DFT results

SrSnHfZrO6 (R3m); PBE; volume: 15 Å³ per atom
Fe2MnNi6Pt3 (Pmm2, orthorhombic); MACE-MPA-0 (machine-learned potential); bulk modulus: 206 GPa